When TiCo2Al2 (space group I4mm, no. 107) ([100] axis strained uniaxially by -2%) is calculated with PET-OMAD-S (machine-learned potential), the V/N is 12.3 A^3/atom.
We ran PET-MAD-S 1.6 (machine-learned potential) on CuGaSeTe (space group I212121) (+1% biaxial strain in the (001) plane) and found that its lowest zone-center optical phonon frequency (negative if imaginary) is 57.03 cm⁻¹.
We ran DFT (PBE) on Ti2TaVS8 (space group Cmm2, no. 35) ((100) biaxial strain, ε = +1.5%) and found that its density of electronic states g(E) within roughly 0.4 eV on either side of the Fermi level is 0.445 states/eV per atom, its spin polarization near the Fermi level is 46.73 % and its maximum local spin moment is 1.115 Bohr magnetons.
When wurtzite GaN (space group P63mc, no. 186) is calculated with DFT (PBE), the computed band gap is 1.71 eV. Experiment gives it a band gap of 3.4 eV (bulk).